HCOOH(ads) → CHOH(ads) + O(ads) on Rh(111) at a PF$_{3}$ precoverage of 3.0 nm⁻², lateral cell area: 1.01 nm² by harmonic transition-state theory on r²SCAN+rVV10//rev-vdW-DF2 (remark: the same calculation in rev-vdW-DF2 missed its lab check on clean surfaces' barriers; an adsorbed state may be short-lived; the barrier may be too high, as the path starts above the reactants' lowest state; the slab's lower magnetic state isn't used) -> lg(k$_{rev}$/s⁻¹) at 300 °C, site-normalised, unit coverages 5.1
α-quartz GeO$_{2}$ (space group P3$_{1}$21), $\mathrm{Co_{i}}$ defect, in the lowest-energy configuration along its migration path by DFT (r2SCAN) (remark: a rival form or path lies close; the supercell may bias an open shell's anisotropy; not checked against measurements) -> lowest principal value of the elastic dipole tensor for q = +2, E$_{F}$ = E$_{VBM}$ (positive = expansive) 0.4 eV, middle eigenvalue of the elastic dipole tensor, charge state +2, E$_{F}$ at the valence band maximum (positive for lattice expansion) 2.8 eV, highest principal component of the elastic dipole tensor, P$_{max}$ (charge state +2, Fermi level at the valence band maximum, positive for expansion of the host) 3.0 eV
diamond cubic Si, $\mathrm{B_{Si}}$-$\mathrm{Au_{Si}}$ pair, spin magnetic moments of 2 and 3 μB in charge states 0 and -1, respectively by HISS (remark: the spin is unsure; the pair isn't bound at some charges) -> ΔQ in the one-dimensional configuration coordinate diagram (0/-1) 1.42 amu^½ Å, ΔR$_{max}$ between charge states 0 and -1 0.09 angstrom
amorphous indium gallium oxide with an atomic In:Ga ratio of 1:2, Ga atom (bonded to 4 O at 1.81 to 1.84 Å), defect-free quenched configuration #8 by HSE06 on r²SCAN geometries (remark: such values missed their lab check; a learned potential made the glass) -> ⁷¹Ga quadrupole coupling C_Q (eQV_zz/h) -10.4 MHz
4H-SiC (space group P6$_{3}$mc), $\mathrm{C_{i}}$-$\mathrm{Ti_{Si}}$ pair, most stable configuration of each charge state by DFT (r2SCAN) (remark: not checked against measurements) -> Ω$_{rel}$ at q = 0 15.5 Å^3, biaxial strain coefficient of the formation energy, (001) plane, tensile strain positive, charge state q = 0 -547 meV/%, dE_f/dε for uniaxial stress ∥ [100] (ε > 0 in tension, q = 0, min. over orientations) -268 meV/%, maximum ∂E$_{form}$/∂ε over orientations, uniaxial tension along [100] with lateral relaxation, charge state 0 -122 meV/%
a-InGaZnO$_{4}$ at a low density of 5.53 g/cm³, O atom (bonded to 2 In and 1 Ga; 3.38 Å from the defect) at an O vacancy holding two H (charge 0; as two H on metals; the missing O was bonded to 3 In and 1 Ga; nearest metals Ga at 1.9 Å, In at 2.3 Å, In at 2.4 Å, In at 2.8 Å and Zn at 3.3 Å) by DFT (r2SCAN) (remark: such values missed their lab check; a learned potential made the glass; includes a lasting rearrangement of the glass) -> nuclear quadrupole coupling constant C_Q of ¹⁷O 5.08 MHz, electric-field-gradient (EFG) asymmetry η 0.69
otherwise adsorbate-free GaN(10-10) surface, reaction H2O(g) + H* → OH* + H2(g) (exchange with a surface group; the molecule's H atom bonds to the surface group's H atom, and the rest of the molecule stays on the surface) at a surface Ga atom, lateral cell area of 1.32 nm² by r²SCAN+rVV10 (remark: not checked against measurements) -> reaction energy with both reactants and products at infinite separation -0.57 eV
aqueous conversion of [La(C2H5O7P2)(H2O)5] (distorted dodecahedral, singlet, ligand bound by 3 phosphoryl O, protonated at alcohol O and phosphoryl O) to [La(C2H5O7P2)(H2O)6] (dodecahedral, singlet, ligand bound by 2 phosphoryl O, protonated at alcohol O and phosphoryl O), balanced by liquid water; ligand, in any protonation state: 1-hydroxyethane-1,1-diphosphonate by LC-ωPBE-D3(BJ)/SMD//B3LYP-D4 with no outer waters (remark: not checked against measurements) -> Gibbs energy change under standard-state conditions at 25 °C 14.5 kJ/mol
α-cristobalite SiO2(101) with 4.9 single silanols per nm², reaction O-Fe(C5H5)* + HCOOH → O-Fe(O2CH)* + CpH (co-reactant's ligand exchange; following O-H* + FeCp2 → O-Fe(C5H5)* + CpH; the grafted Fe is bonded to one O and one OH of the surface), 1.63 nm² cell by transition-state theory on ωB97M-V//r²SCAN+rVV10 (remark: r2SCAN+rVV10 missed its lab check on barriers) -> lg(r/s⁻¹) per free surface site, gas → TS, 1 Torr, 100 °C 4.2, lg(r/s⁻¹) per free surface site, gas → TS, 1 Torr, 200 °C 3.5, lg(r/s⁻¹) per free surface site, gas → TS, 1 Torr, 300 °C 3.0, lg(r/s⁻¹) per free surface site, gas → TS, 1 Torr, 400 °C 2.7, log10 of the rate constant in s⁻¹ from the adsorbed state at 100 °C 4.9, log10 of the rate constant in s⁻¹ from the adsorbed state at 200 °C 6.6
amorphous gallium zinc oxide with an atomic Ga:Zn ratio of 5:1, Ga atom (with a share of the trapped electrons; neighbours O at 1.86, 1.93 and 1.94 Å; nearest metal Ga at 2.51 Å; 2.6 Å from the defect) at interstitial H (charge -1; as a hydroxyl; nearest metals Zn at 2.5 Å, Ga at 2.5 Å, Ga at 2.5 Å, Ga at 2.6 Å and Ga at 2.8 Å) by LAK ΔSCF on r²SCAN geometries (remark: not checked against measurements; a learned potential made the glass; metals trap two of the electrons; includes a lasting rearrangement of the glass; without the cell's charged background, about 0.2 eV higher per unit of positive charge) -> Ga 2p XPS binding energy shift vs. the mean over Ga atoms in the defect-free film -0.18 eV
SiHI$_{2}$ adsorbed on Ru/Si-terminated CsCl-type RuSi(110) precovered with 10.3 Si per nm², lateral cell area: 0.97 nm² by rev-vdW-DF2 (remark: this method missed its lab check on clean surfaces) -> reaction energy to form it from the gases HI, SiH$_{4}$ and H$_{2}$ -2.52 eV, adsorption energy relative to that on the clean surface (positive = destabilized) 0.98 eV
antipolar orthorhombic (Pbca) HfO2 with Al on 6.25% of the cation sites and H on 3.12% of the anion sites, stress-free, one quasi-random Hf30Al2O62H2 cell by r²SCAN+rVV10 -> effective number of nearest neighbors of Al 5.8, d$_{mean}$(Al), bond length 1.968 angstrom, effective number of nearest neighbors of Hf 6.8, d$_{mean}$(Hf), bond length 2.126 angstrom, effective number of nearest neighbors of H 3.0, d$_{mean}$(H), bond length 2.082 angstrom
HfZrO$_{4}$ (space group Pc), $\mathrm{C_{O}}$-$\mathrm{Al_{Hf}}$ pair, polar orthorhombic phase, Hf and Zr in alternate (001) planes, charge 0, at a 3-fold site of O, C1 symmetry, local vibrational mode: the highest of 2, shared by the defect's C and Al by DFT (r2SCAN) -> proportion of the vibrational mode's kinetic energy localised on the carbon of the defect 0.59, proportion of the vibrational mode's kinetic energy localised on the aluminum of the defect 0.24, mode kinetic energy fraction on O at 1.77 Å from the defect's Al 0.06, mode kinetic energy fraction on O at 1.49 Å from the defect's C 0.04
h-BN (space group P6$_{3}$/mmc), $\mathrm{Si_{B}}$ defect, at the measured lattice, charge 0, spin 1/2, about C3v symmetry, nucleus: Si with 3 N at 1.69 Å, part of the defect and with the most spin by r²SCAN on HSE06 geometries -> spin density integrated over the atom's Voronoi cell 0.582 electrons
(0001)-oriented LaF$_{3}$ surface, ligand transfer F* + AlCl2(CH3) → Cl* + AlFCl(CH3), which hands Cl to a top La atom (originally bonded to 9 F), A = 1.33 nm² per surface cell by r²SCAN+rVV10 (remark: other bonds change too) -> chlorine-lanthanum distance in the transition-state geometry, for the bond that forms 2.91 angstrom, aluminum-fluorine distance in the transition-state geometry, for the bond that forms 1.77 angstrom, Al-Cl separation at the saddle point (bond broken in the reaction) 2.67 angstrom, lower bound on the imaginary-mode wavenumber of the transition state 91 cm-1
clean Si(001)-(2×1) under +3.0% biaxial strain, neutral Ga atom on Si's site, lateral cell area of 2.51 nm² by rev-vdW-DF2//r²SCAN+rVV10 (remark: r2SCAN+rVV10 missed its lab check; a bare dimer is flat rather than buckled in some state; a structure isn't fully relaxed; on this stretched face a flat dimer may be lower; the reference has a trapped carrier, so it depends on that one's depth) -> segregation energy to the first (top) atomic layer from the 9th (negative = energetically favored) -1.18 eV, E(layer 3, between dimer rows) − E(layer 9) -0.46 eV, segregation energy from layer 9 to layer 4 (between dimer rows), negative if favorable -0.29 eV
layered hexagonal (held flat) GaN with P on 2.08% of the anion sites, stress-free, Ga48PN47 cell by DFT (r2SCAN) (remark: not checked against measurements) -> energy difference from the wurtzite phase, E − E$_{wurtzite}$ 497.1 meV per formula unit
clean (110)-oriented GaAs surface, reaction AsH3(g) → AsH2* + H* (dissociative adsorption; AsH2 goes to the Ga atom and H to the Sb atom) at two bonded surface atoms (bare Ga and bare Sb), lateral cell area of 1.35 nm² by r²SCAN+rVV10 -> q$_{Bader}$ of the reacting Sb atom at the TS -0.17 e, q$_{Bader}$ of the reacting Ga atom at the TS 0.69 e, q$_{Bader}$ of the reacting As atom at the TS 0.39 e, q$_{Bader}$ of the reacting H atom at the TS -0.23 e
HfO$_{2}$/Si(001) interface, Hf atom (bonded to 5 O at 1.99 to 2.29 Å and 1 Si at 3.15 Å; 3.2 Å from the defect's centre; 2.3 Å into the amorphous HfO2 from the interface) at a Si dangling bond (backed by three Si) (charge -1; 0.3 Å into the Si from the interface) in a stack by r²SCAN ΔSCF on HSE06 geometries (remark: atoms' shifts narrowly missed their lab check; one small model of the interface; the frozen core made Hf's shifts 21% too large in test molecules) -> E$_{B}$ − ⟨E$_{B}$⟩ for Hf 4f (average taken inside the amorphous HfO$_{2}$ without the defect) -0.12 eV
reaction Ni(tmeda)(CH3)Cl* → Ni(tmeda)Cl* + CH3* on Al-terminated Ni2Al3(10-11), tmeda: tetramethylethylenediamine by optB88-vdW//rev-vdW-DF2 (remark: this method puts whole depositions too far uphill; a bond is so stretched that an adsorbate may be little more than its pieces) -> ΔE of reaction with adsorbates at infinite separation -0.83 eV
Sc (space group P6$_{3}$/mmc), cleavage along the (10-11) plane, interlayer spacing 2.10 Å at the cleavage plane by PBEsol on rescaled r²SCAN geometries (remark: not checked against measurements) -> relaxed work of separation W$_{sep}$ in the 1×1 surface cell (both surfaces combined) 2.70 J/m2, unrelaxed work of separation (both surfaces combined) 2.78 J/m2, σ$_{max}$ of the rigid traction–separation curve (estimated at the r²SCAN peak position) 11.6 GPa
fluorinated anatase TiO2(101), with 5.2 terminal F and 5.2 bridging F per nm², recoil ejection of F from the surface, topmost F, bonded to 1 surface Ti atom, initial velocity along the outward normal, 1.16 nm² supercell, T = 0 K by DFT (r2SCAN) -> F–Ti bond length to the surface before the recoil 1.76 angstrom, Bader charge on the kicked F atom before the kick -0.55 e, mean Bader charge on the bonded Ti neighbors before the kick 2.34 e
cleavage of the Hf–O bond by H$_{3}$PO$_{4}$ in water for the Hf(OH)$_{3}$-OHf(OH)$_{3}$ cluster model of HfO$_{2}$, 2 additional explicit H₂O, etchant at 1 mol L⁻¹, path starting with binding of the new group at the metal center by ωB97M-V/SMD//B3LYP-D4 (remark: this method missed its lab check; includes the metal's uptake of water; the metal may hold too few waters; forms with a further bridge, which can be much lower, were left out) -> free energy of the pre-reaction complex with respect to the isolated reactants at 25 °C -77.7 kJ/mol, ΔG of TS1 for Hf-O bond formation at 25 °C with respect to the separate reactants -68.0 kJ/mol, Gibbs free energy of the first intermediate (bond intact, new non-water ligand on the metal) relative to the separated reactants at 25 °C -81.9 kJ/mol, second-intermediate free energy referenced to the free reactants (bond not yet broken, entering group other than water bonded to the metal, 25 °C) -131.5 kJ/mol, Gibbs energy ΔG of transition state 3 (hydrogen transfer step) with respect to infinitely separated reactants at 25 °C -116.0 kJ/mol, Gibbs free energy of the third intermediate (bond intact, new non-water ligand on the metal) relative to the separated reactants at 25 °C -132.2 kJ/mol
gas-phase protolysis TaH3Cp2 + N2H4 → TaH3(NH2NH)Cp + CpH by PW6B95-D3(BJ)//ωB97X-D3(BJ) (remark: the same calculation in ωB97M-V missed its lab check on activation energies) -> ΔH‡(298 K) relative to separated reactants on the singlet surface 136.3 kJ/mol
glassy Y$_{2}$Si$_{2}$O$_{7}$, reaction Si-O + NH3 → Si-NH2 + H-O of one molecule with one Si-O bond, one site chosen for a low-lying TS, bond length 1.61 Å, attacked Si neighbors: 4 O, leaving O neighbors: 1 Si + 2 Y, angles to the bond: 88°, 141° by PBE0-D3(BJ) on r²SCAN+rVV10 geometries (remark: a learned potential made the glass; the attacked bond doesn't fully break) -> calculated band gap E$_{g}$ of the simulation cell (Γ point, product) 6.73 eV
glassy Si$_{4}$O$_{5}$N$_{2}$, reaction Si-O + HBr → Si-Br + H-O of one molecule with one Si-O bond, one bond chosen as representative, 1.66 Å long, coordination 3 O + 1 N at the attacked Si and 2 Si at the leaving O, angle at that O 93° by r²SCAN+rVV10 (remark: this method missed its lab check on reaction energies; a learned potential made the glass; the attacked bond doesn't fully break) -> energy of reaction from the separated gas molecule and glass, negative when energetically favored 1.24 eV
the reaction SiH3N(CH3)2* → SiH2N(CH3)2* + H* on Si-terminated NiSi2(111) precovered with 1.7 PF3 per nm², 1.15 nm² cell by optB88-vdW//rev-vdW-DF2 (remark: the same calculation in rev-vdW-DF2 missed its lab check on clean surfaces' barriers; an adsorbed state may be short-lived; the barrier may be too high, as the path starts above the reactants' lowest state; the saddle has no imaginary mode on a rigid slab) -> E$_{a}$ from the adsorbed reactant 0.66 eV
Si dangling-bond defect of the Si_2O≡Si type near the interface of SiO$_{2}$ on Si(001), 1.2 Å into the Si from interface 1, total charge 0, reaction: Si-H + NH3 → Si-NH2 + H2 by r²SCAN+rVV10 (remark: one path at one site in one model; not checked against measurements) -> ΔE$_{IS}$ relative to a lone neutral passivated DB and NH$_{3}$ gas -0.44 eV, E(TS) w.r.t. isolated passivated site (q = 0) + gas-phase NH$_{3}$ 0.37 eV, final-state energy E$_{FS}$ measured from the neutral passivated site and gas-phase NH$_{3}$ at infinite separation -0.58 eV
ZrN (space group Fm-3m), $\mathrm{Re_{i}}$ defect by optB86b-vdW on r²SCAN geometries (remark: not checked against measurements) -> solution energy of Re relative to bulk Re 10.07 eV
Mo(CO)5* → Mo(CO)4* + CO* on the Mo/Si-terminated tetragonal MoSi2(110) surface by harmonic transition-state theory on r²SCAN+rVV10//rev-vdW-DF2 (remark: the same calculation in rev-vdW-DF2 missed its lab check on barriers; a ligand is bound by another atom than usual; the barrier may be far too high, as the path may not begin at the reactant's lowest pose; no saddle, as the path falls straight to the products) -> lg(k$_{rev}$/s⁻¹) at 300 °C, site-normalised, unit coverages 0.1
amorphous indium gallium oxide with an atomic In:Ga ratio of 1:1, O atom (bonded to 1 In and 3 Ga; 3.16 Å from the defect) at an O vacancy (charge 0; the missing O was bonded to 3 In and 1 Ga; nearest metals Ga at 1.6 Å, In at 2.1 Å, In at 2.3 Å, In at 2.6 Å and In at 3.2 Å) by DFT (r2SCAN) (remark: such values missed their lab check; a learned potential made the glass) -> nuclear quadrupole coupling constant C_Q of ¹⁷O -1.69 MHz, electric-field-gradient (EFG) asymmetry η 0.42
Hf on Zr's site in amorphous ZrB2, mean over sites by DFT (r2SCAN) (remark: not checked against measurements; a learned potential made the glass; sites were chosen for an easy hop of the host's atom) -> binding energy with an adjacent zirconium vacancy, positive when binding is favorable -0.02 eV, energy barrier for hopping into an adjacent Zr vacancy 1.47 eV, Q − Q$_{self}$ for the vacancy hop, with Zr as the self-diffusing atom (barrier difference less binding) 0.19 eV